Simulation summary

Na$_{2}$Ca(CO$_{3}$)$_{2}$ (P1) was studied in DFT-PBEsol, where its crystal density equals 2.55 g/cm^3. In experiments on Na2Ca(CO3)2 (nyerereite, Cmc21), the density is 2.417 g/cm³.
Within r2SCAN+U, MgMn$_{2}$F$_{6}$ (R3) is found to have a magnetization M of 0.00 μB/atom.
Within r2SCAN+rVV10, YNiGa$_{4}$Ge$_{2}$ (R$\bar{3}$m) is found to have a ΔH$_{f}$ of -0.43 eV atom⁻¹.
SbSI (C2/m) (gap: own, wavelength: 589, thickness: 500) was studied in r2SCAN+D4 with independent particles and r2SCAN+D4's gap, where absorption reaches 1 per μm (remark: by direct transitions alone, 0.10 eV above the indirect gap), where its photon energy at α = 1 × 10⁴ cm⁻¹ equals 1.82 eV.